Simulation summary

Within phonons alone in r2SCAN, at 300 K, Ti2VC3 [Immm] is found to have an electron λ_mfp (300 K, r2SCAN) of 4.6 nm.

Within linear response in r2SCAN, Rh2Cu [P-3m1, #164] is found to have an electron-phonon coupling constant of 0.29.

Pb3Cu6ZnFe2S12 [I-4, #82] was studied in r2SCAN, where its calculated VBM–CBM gap equals 0.0 eV.

Within phonons alone in PBEsol, at 300 K, CaCu4P2 [P42/mnm] is found to have an electron mean free path at 300 K of 18.0 nm.